First-principles data

r²SCAN predicts that Ti3InN (space group Cmcm) has an interband ε_2 at 3 eV of 14 and an interband ε_2 at 5 eV of 8.8. r²SCAN predicts that ZrFe₄Rh (space group F4̄3m) has an interband ε_2 at 3 eV of 15 and an interband ε_2 at 5 eV of 10. r²SCAN gives Mg₄Ni (space group Ibam) an interband ε_2 at 0.5 eV of 179, an interband ε_2 at 0.75 eV of 54, an interband ε_2 at 1 eV of 30, an interband ε_2 at 1.25 eV of 28, an interband ε_2 at 1.5 eV of 29 and an interband ε_2 at 2 eV of 18. r²SCAN gives FeNi₂Zn (space group Cmmm) an interband ε_2 at 3 eV of 14 and an interband ε_2 at 5 eV of 6.8. r²SCAN gives Ca₃AgAl₃Si₂ (space group P6̄2m) an interband ε_2 at 3 eV of 17 and an interband ε_2 at 5 eV of 5.9. r²SCAN gives Pr₂Ni₂Sn (space group Immm) an interband ε_2 at 3 eV of 12 and an interband ε_2 at 5 eV of 7.8. r²SCAN predicts that La₂Pd₆Ga (space group P3̄m1) has an interband ε_2 at 3 eV of 14 and an interband ε_2 at 5 eV of 8.9. r²SCAN gives MnNiZn₂ (space group I4/mmm) an interband ε_2 at 0.5 eV of 17, an interband ε_2 at 0.75 eV of 16, an interband ε_2 at 1 eV of 15, an interband ε_2 at 1.25 eV of 19, an interband ε_2 at 1.5 eV of 19 and an interband ε_2 at 2 eV of 17. r²SCAN gives Sc4Zn3Al (space group R-3m) an interband ε_2 at 0.5 eV of 13, an interband ε_2 at 0.75 eV of 5.0, an interband ε_2 at 1 eV of 8.3, an interband ε_2 at 1.25 eV of 18, an interband ε_2 at 1.5 eV of 27 and an interband ε_2 at 2 eV of 21. r²SCAN gives Ca₃Au₇Si₄ (space group C2/m) an interband ε_2 at 0.5 eV of 50, an interband ε_2 at 0.75 eV of 32, an interband ε_2 at 1 eV of 27, an interband ε_2 at 1.25 eV of 23, an interband ε_2 at 1.5 eV of 18 and an interband ε_2 at 2 eV of 19. r²SCAN predicts that Ni₅AuZn₄ (space group P4/mmm) has an interband ε_2 at 3 eV of 6.8 and an interband ε_2 at 5 eV of 6.7. r²SCAN predicts that ScZrFeIr (space group F-43m) has an interband ε_2 at 3 eV of 19 and an interband ε_2 at 5 eV of 13.